Computed values

r²SCAN predicts that CuSc₂O₄ [P2/c, No. 13] has a density of 4.05 g/cm³, an energy above competing phases of 139 meV/atom and a cohesive energy of 6.17 eV/atom.